## ScRe2O6 (No. 14)
r2SCAN results
average Bader volume per Sc atom: 8.6 Å³
average Bader volume per Re atom: 10.2 Å³
average Bader volume per O atom: 11.9 Å³

## LiClO4·3H2O (No. 186)
r²SCAN+rVV10 results
average Bader volume per Li atom: 2.9 Å³
average Bader volume per H atom: 2.0 Å³
average Bader volume per Cl atom: 5.5 Å³
average Bader volume per O atom: 15.7 Å³

## CaS3O10 (P21/c)
r2SCAN results
average Bader volume per Ca atom: 11.9 Å³
average Bader volume per S atom: 3.9 Å³
average Bader volume per O atom: 16.1 Å³

## Sc2AuSn (No. 139)
r2SCAN results
average Bader volume per Sc atom: 12.1 Å³
average Bader volume per Au atom: 29.5 Å³
average Bader volume per Sn atom: 28.6 Å³

## MgTaMn4 (No. 216)
r2SCAN results
average Bader volume per Mg atom: 5.4 Å³
average Bader volume per Ta atom: 19.2 Å³
average Bader volume per Mn atom: 15.2 Å³

## Mo3FePtN (P213)
r2SCAN results
average Bader volume per Mo atom: 13.2 Å³
average Bader volume per Fe atom: 10.9 Å³
average Bader volume per Pt atom: 18.9 Å³
average Bader volume per N atom: 8.7 Å³

## Ag2MgSbS4 (No. 82)
r²SCAN+rVV10 results
average Bader volume per Ag atom: 22.3 Å³
average Bader volume per Mg atom: 6.4 Å³
average Bader volume per Sb atom: 23.1 Å³
average Bader volume per S atom: 29.9 Å³

## KCeAgS3 (Cmcm)
r²SCAN+rVV10 results
average Bader volume per K atom: 21.1 Å³
average Bader volume per Ag atom: 19.6 Å³
average Bader volume per Ce atom: 18.4 Å³
average Bader volume per S atom: 29.8 Å³

## CuFeCr4Se8 (No. 216)
r2SCAN results
average Bader volume per Cu atom: 15.3 Å³
average Bader volume per Fe atom: 13.9 Å³
average Bader volume per Cr atom: 10.6 Å³
average Bader volume per Se atom: 26.7 Å³

## ZrAuZn3 (No. 11)
r2SCAN results
average Bader volume per Zr atom: 15.6 Å³
average Bader volume per Au atom: 21.4 Å³
average Bader volume per Zn atom: 14.7 Å³

## Ag8SnTe6 (No. 31)
r²SCAN+rVV10 results
average Bader volume per Ag atom: 22.0 Å³
average Bader volume per Sn atom: 23.0 Å³
average Bader volume per Te atom: 34.0 Å³

## KTlSe (P21/m)
r²SCAN+rVV10 results
average Bader volume per K atom: 22.4 Å³
average Bader volume per Tl atom: 37.0 Å³
average Bader volume per Se atom: 41.3 Å³

## Ba4PN (No. 10)
r²SCAN+rVV10 results
average Bader volume per Ba atom: 44.5 Å³
average Bader volume per P atom: 41.5 Å³
average Bader volume per N atom: 22.4 Å³

## HfNiP (P63/mmc)
r2SCAN results
average Bader volume per Hf atom: 13.0 Å³
average Bader volume per Ni atom: 13.1 Å³
average Bader volume per P atom: 16.9 Å³

## NaCaRuCl6 (No. 163)
r²SCAN+rVV10 results
average Bader volume per Na atom: 9.3 Å³
average Bader volume per Ca atom: 13.1 Å³
average Bader volume per Ru atom: 13.5 Å³
average Bader volume per Cl atom: 30.3 Å³

## ScBe5 (P6/mmm)
r2SCAN results
average Bader volume per Sc atom: 10.8 Å³
average Bader volume per Be atom: 10.3 Å³

## BaFe3Ge2 (P63/mmc)
r2SCAN results
average Bader volume per Ba atom: 28.3 Å³
average Bader volume per Fe atom: 13.5 Å³
average Bader volume per Ge atom: 22.6 Å³

## AgAu4In (C2/m)
r2SCAN results
average Bader volume per Ag atom: 15.9 Å³
average Bader volume per Au atom: 19.2 Å³
average Bader volume per In atom: 15.5 Å³

## Ti3NiIr2ZnAl2 (No. 38)
r2SCAN results
average Bader volume per Ti atom: 9.8 Å³
average Bader volume per Ni atom: 21.1 Å³
average Bader volume per Ir atom: 25.6 Å³
average Bader volume per Zn atom: 13.9 Å³
average Bader volume per Al atom: 7.7 Å³

## Y6AlBi2 (No. 189)
r²SCAN+rVV10 results
average Bader volume per Y atom: 21.5 Å³
average Bader volume per Al atom: 40.6 Å³
average Bader volume per Bi atom: 45.8 Å³

## Ca2AlSi (No. 11)
r2SCAN results
average Bader volume per Ca atom: 15.9 Å³
average Bader volume per Al atom: 30.6 Å³
average Bader volume per Si atom: 41.9 Å³

## LiLaBi (No. 194)
r²SCAN+rVV10 results
average Bader volume per Li atom: 3.9 Å³
average Bader volume per La atom: 27.2 Å³
average Bader volume per Bi atom: 49.6 Å³

## Y8SbTe4Se3 (R-3m)
r²SCAN+rVV10 results
average Bader volume per Y atom: 16.9 Å³
average Bader volume per Sb atom: 39.6 Å³
average Bader volume per Te atom: 40.6 Å³
average Bader volume per Se atom: 32.3 Å³

## Cs2Ce2SeS3 (No. 156)
r²SCAN+rVV10 results
average Bader volume per Cs atom: 37.5 Å³
average Bader volume per Ce atom: 21.1 Å³
average Bader volume per Se atom: 37.9 Å³
average Bader volume per S atom: 34.2 Å³